Simulation summary

In3AsTe3 (Cm)
functional: Boltzmann equation in r2SCAN
remark: without scattering by electrons
ratio of the best direction's lattice thermal conductivity to the worst's at 300 K by the Boltzmann equation in r2SCAN: 2.10
lattice thermal conductivity in its worst direction at 300 K by the Boltzmann equation in r2SCAN: 1.66 W/(m K)
mean lattice thermal conductivity in r2SCAN at 300 K: 2.4 W/(m K)

ordered ZnSe0.2S0.8 (I-4m2, No. 119)
functional: Boltzmann equation in r2SCAN
ratio of the best direction's lattice thermal conductivity to the worst's at 300 K by the Boltzmann equation in r2SCAN: 1.33
lattice thermal conductivity in its worst direction at 300 K by the Boltzmann equation in r2SCAN: 14.83 W/(m K)
mean width of the phonons, as a share of their frequency, in r2SCAN at 300 K: 1.7 %
mean lattice thermal conductivity at 300 K by the Boltzmann equation in r2SCAN: 18.07 W/(m K)

Sc4In2O (I4/mmm)
functional: Boltzmann equation in r2SCAN
remark: without scattering by electrons; metallic, and in good metals electrons carry most of the heat; the lattice part leaves out scattering by electrons, so may be too high
ratio of the best direction's lattice thermal conductivity to the worst's at 300 K by the Boltzmann equation in r2SCAN: 4.25
lattice thermal conductivity in its worst direction at 300 K by the Boltzmann equation in r2SCAN: 1.99 W/(m K)
mean lattice thermal conductivity in r2SCAN at 300 K: 6.3 W/(m K)

La2Sc2Ga2O (I4/mmm)
functional: Boltzmann equation in r2SCAN
remark: without scattering by electrons; metallic, and in good metals electrons carry most of the heat; the lattice part leaves out scattering by electrons, so may be too high
ratio of the best direction's lattice thermal conductivity to the worst's at 300 K by the Boltzmann equation in r2SCAN: 2.34
lattice thermal conductivity in r2SCAN at 300 K in the worst direction: 3.64 W/(m K)
mean lattice thermal conductivity at 300 K by the Boltzmann equation in r2SCAN: 6.89 W/(m K)

Mg3IrO6 (R-3)
functional: Boltzmann equation in r2SCAN
remark: without scattering by spins
ratio of the best direction's lattice thermal conductivity to the worst's at 300 K by the Boltzmann equation in r2SCAN: 1.09
lattice thermal conductivity in its worst direction at 300 K by the Boltzmann equation in r2SCAN: 5.12 W/(m K)
mean lattice thermal conductivity at 300 K by the Boltzmann equation in r2SCAN: 5.43 W/(m K)

Li2EuSiS4 (I-42m, No. 121)
functional: Boltzmann equation in r2SCAN
remark: without scattering by spins
ratio of the best direction's lattice thermal conductivity to the worst's at 300 K by the Boltzmann equation in r2SCAN: 1.12
lattice thermal conductivity in its worst direction at 300 K by the Boltzmann equation in r2SCAN: 2.76 W/(m K)
mean lattice thermal conductivity at 300 K by the Boltzmann equation in r2SCAN: 2.99 W/(m K)

Gd3As2Te (P-3m1)
functional: Boltzmann equation in r2SCAN
remark: without scattering by electrons or spins; metallic, and in good metals electrons carry most of the heat; the lattice part leaves out scattering by electrons, so may be too high
ratio of the best direction's lattice thermal conductivity to the worst's at 300 K by the Boltzmann equation in r2SCAN: 1.08
lattice thermal conductivity in its worst direction at 300 K by the Boltzmann equation in r2SCAN: 11.05 W/(m K)
mean lattice thermal conductivity in r2SCAN at 300 K: 11.6 W/(m K)

MgCd2Te3 (Cc)
functional: Boltzmann equation in r2SCAN+rVV10
ratio of the best direction's lattice thermal conductivity to the worst's at 300 K by the Boltzmann equation in r2SCAN: 1.17
lattice thermal conductivity in its worst direction at 300 K by the Boltzmann equation in r2SCAN: 3.27 W/(m K)
mean width of the phonons, as a share of their frequency, at 300 K by the Boltzmann equation in r2SCAN: 1.74 %
mean lattice thermal conductivity in r2SCAN with dispersion forces at 300 K: 3.48 W/(m K)

ZnInAsTe (R3m, No. 160)
functional: Boltzmann equation in r2SCAN+rVV10
ratio of the best direction's lattice thermal conductivity to the worst's at 300 K by the Boltzmann equation in r2SCAN: 1.24
lattice thermal conductivity in its worst direction at 300 K by the Boltzmann equation in r2SCAN: 10.56 W/(m K)
mean width of the phonons, as a share of their frequency, in r2SCAN with dispersion forces at 300 K: 1.6 %
mean lattice thermal conductivity at 300 K by the Boltzmann equation in r2SCAN: 12.28 W/(m K)

ThOs4B4 (P42/n, No. 86)
functional: Boltzmann equation in r2SCAN
remark: without scattering by electrons; metallic, and in good metals electrons carry most of the heat; the lattice part leaves out scattering by electrons, so may be too high
ratio of the best direction's lattice thermal conductivity to the worst's at 300 K by the Boltzmann equation in r2SCAN: 1.94
lattice thermal conductivity in its worst direction at 300 K by the Boltzmann equation in r2SCAN: 10.73 W/(m K)
mean lattice thermal conductivity in r2SCAN at 300 K: 14.1 W/(m K)

Fe3Se4S2 (Pm, No. 6)
functional: Boltzmann equation in r2SCAN
ratio of the best direction's lattice thermal conductivity to the worst's at 300 K by the Boltzmann equation in r2SCAN: 1.84
lattice thermal conductivity in its worst direction at 300 K by the Boltzmann equation in r2SCAN: 13.45 W/(m K)
mean width of the phonons, as a share of their frequency, in r2SCAN at 300 K: 0.3 %
mean lattice thermal conductivity at 300 K by the Boltzmann equation in r2SCAN: 17.74 W/(m K)

ordered Mg0.4Cd0.2Zn0.4Se (Imm2, No. 44)
functional: Boltzmann equation in r2SCAN+rVV10
ratio of the best direction's lattice thermal conductivity to the worst's at 300 K by the Boltzmann equation in r2SCAN: 1.63
lattice thermal conductivity in its worst direction at 300 K by the Boltzmann equation in r2SCAN: 4.89 W/(m K)
mean width of the phonons, as a share of their frequency, in r2SCAN with dispersion forces at 300 K: 1.1 %
mean lattice thermal conductivity at 300 K by the Boltzmann equation in r2SCAN: 6.47 W/(m K)

Mg2ScCr3S8 (R-3m)
functional: Boltzmann equation in r2SCAN
remark: without scattering by spins
ratio of the best direction's lattice thermal conductivity to the worst's at 300 K by the Boltzmann equation in r2SCAN: 1.02
lattice thermal conductivity in its worst direction at 300 K by the Boltzmann equation in r2SCAN: 15.15 W/(m K)
mean lattice thermal conductivity in r2SCAN at 300 K: 15.23 W/(m K)

Gd3AuO6 (P-1, No. 2)
functional: Boltzmann equation in r2SCAN
remark: without scattering by spins
ratio of the best direction's lattice thermal conductivity to the worst's at 300 K by the Boltzmann equation in r2SCAN: 1.48
lattice thermal conductivity in its worst direction at 300 K by the Boltzmann equation in r2SCAN: 5.25 W/(m K)
mean lattice thermal conductivity in r2SCAN at 300 K: 6.65 W/(m K)

Ga2BiAs (I-42d, No. 122)
functional: Boltzmann equation in r2SCAN+rVV10
remark: without scattering by electrons
ratio of the best direction's lattice thermal conductivity to the worst's at 300 K by the Boltzmann equation in r2SCAN: 1.10
lattice thermal conductivity in its worst direction at 300 K by the Boltzmann equation in r2SCAN: 10.38 W/(m K)
mean lattice thermal conductivity at 300 K by the Boltzmann equation in r2SCAN: 11.07 W/(m K)

B1 magnesium monosulfide
functional: Boltzmann equation in r2SCAN
ratio of the best direction's lattice thermal conductivity to the worst's at 300 K by the Boltzmann equation in r2SCAN: 1.00
lattice thermal conductivity in its worst direction at 300 K by the Boltzmann equation in r2SCAN: 17.00 W/(m K)
mean width of the phonons, as a share of their frequency, in r2SCAN at 300 K: 1.3 %
mean lattice thermal conductivity at 300 K by the Boltzmann equation in r2SCAN: 17.00 W/(m K)

chalcopyrite silver indium ditelluride
functional: Boltzmann equation in r2SCAN+rVV10
ratio of the best direction's lattice thermal conductivity to the worst's at 300 K by the Boltzmann equation in r2SCAN: 1.09
lattice thermal conductivity in its worst direction at 300 K by the Boltzmann equation in r2SCAN: 1.54 W/(m K)
mean width of the phonons, as a share of their frequency, in r2SCAN with dispersion forces at 300 K: 5.0 %
mean lattice thermal conductivity at 300 K by the Boltzmann equation in r2SCAN: 1.58 W/(m K)
lab value: thermal conductivity = 1.55 W/(m K) (chalcopyrite)

Cd2FeSbO6 (R3, No. 146)
functional: Boltzmann equation in r2SCAN
remark: without scattering by spins
ratio of the best direction's lattice thermal conductivity to the worst's at 300 K by the Boltzmann equation in r2SCAN: 1.15
lattice thermal conductivity in r2SCAN at 300 K in the worst direction: 5.35 W/(m K)
mean lattice thermal conductivity at 300 K by the Boltzmann equation in r2SCAN: 5.90 W/(m K)

Si2Te (Cmcm, No. 63)
functional: Boltzmann equation in r2SCAN+rVV10
remark: without scattering by electrons
ratio of the best direction's lattice thermal conductivity to the worst's at 300 K by the Boltzmann equation in r2SCAN: 19.73
lattice thermal conductivity in its worst direction at 300 K by the Boltzmann equation in r2SCAN: 1.29 W/(m K)
mean lattice thermal conductivity at 300 K by the Boltzmann equation in r2SCAN: 14.71 W/(m K)

Cu6Zn3Sn3Se4S8 (Cm)
functional: Boltzmann equation in r2SCAN
ratio of the best direction's lattice thermal conductivity to the worst's at 300 K by the Boltzmann equation in r2SCAN: 1.29
lattice thermal conductivity in its worst direction at 300 K by the Boltzmann equation in r2SCAN: 5.96 W/(m K)
mean width of the phonons, as a share of their frequency, at 300 K by the Boltzmann equation in r2SCAN: 2.33 %
mean lattice thermal conductivity in r2SCAN at 300 K: 6.79 W/(m K)

La2AlTe (Cmcm, No. 63)
functional: Boltzmann equation in r2SCAN
remark: without scattering by electrons or spins; metallic, and in good metals electrons carry most of the heat; the lattice part leaves out scattering by electrons, so may be too high
ratio of the best direction's lattice thermal conductivity to the worst's at 300 K by the Boltzmann equation in r2SCAN: 3.49
lattice thermal conductivity in its worst direction at 300 K by the Boltzmann equation in r2SCAN: 2.89 W/(m K)
mean lattice thermal conductivity at 300 K by the Boltzmann equation in r2SCAN: 7.48 W/(m K)

Cd3SeS2 (Fdd2)
functional: Boltzmann equation in r2SCAN+rVV10
ratio of the best direction's lattice thermal conductivity to the worst's at 300 K by the Boltzmann equation in r2SCAN: 1.09
lattice thermal conductivity in its worst direction at 300 K by the Boltzmann equation in r2SCAN: 4.08 W/(m K)
mean width of the phonons, as a share of their frequency, at 300 K by the Boltzmann equation in r2SCAN: 1.76 %
mean lattice thermal conductivity at 300 K by the Boltzmann equation in r2SCAN: 4.27 W/(m K)

ZnInSbSe (R3m, No. 160)
functional: Boltzmann equation in r2SCAN+rVV10
remark: without scattering by electrons
ratio of the best direction's lattice thermal conductivity to the worst's at 300 K by the Boltzmann equation in r2SCAN: 1.00
lattice thermal conductivity in its worst direction at 300 K by the Boltzmann equation in r2SCAN: 3.78 W/(m K)
mean lattice thermal conductivity in r2SCAN with dispersion forces at 300 K: 3.78 W/(m K)

Mn5O8 (C2/m, No. 12)
functional: Boltzmann equation in r2SCAN+rVV10
remark: without scattering by spins
ratio of the best direction's lattice thermal conductivity to the worst's at 300 K by the Boltzmann equation in r2SCAN: 1.69
lattice thermal conductivity in its worst direction at 300 K by the Boltzmann equation in r2SCAN: 9.14 W/(m K)
mean lattice thermal conductivity at 300 K by the Boltzmann equation in r2SCAN: 13.08 W/(m K)
mean lattice thermal conductivity in r2SCAN with dispersion forces at 300 K in grains of 20 nm: 4.72 W/(m K)